Simulation summary

When orthorhombic In$_{2}$Ga$_{2}$SeTe$_{3}$ in Fmm2 (-2.25% biaxial strain parallel to (001)) is calculated with LDA, the strain energy is 7.553 meV per atom and the mean biaxial stress (tension positive) is -2.013 GPa.

When trigonal WMoN$_{2}$ in P-3m1 (+1% biaxial strain parallel to (10-10)) is calculated with MACE-MPA-0 (machine-learned potential), the average volume per atom is 10.1 A^3/atom.

We ran HSE on trigonal Cd$_{2}$STe in P3m1 and found that its theoretical lowest direct bandgap is 0.931 eV.

When a sheet of HfTe2 is calculated with HSE (remark: doubtful: this k-mesh is coarse for a metal), the workfunction is 4.69 eV.

When trigonal Ga$_{2}$AlBAs$_{4}$ in P3m1 is calculated with PET-OMAD-S (machine-learned potential), the average volume per atom is 20.4 A^3/atom.

We ran GGA-PBEsol on trigonal In$_{2}$AlAs$_{2}$Sb in P3m1 (-0.8% biaxial strain parallel to (0001)) and found that its average volume per atom is 28.1 A^3/atom.

When HfSnO4 in P21/m (on the lattice of HfTiO4) is calculated with rev-vdW-DF2, the hole conductivity effective mass (directional harmonic mean) is 1.847 m₀.

When spinel CuCr$_{2}$Se$_{4}$ (+1.6% [001] uniaxial strain, lateral dimensions fixed) is calculated with GGA-PBE, the theoretical bandgap energy is 0.00 eV. Experimentally, unstrained CuCr2Se4 (spinel, Fd-3m) has a band gap of 0 eV (metallic, no gap).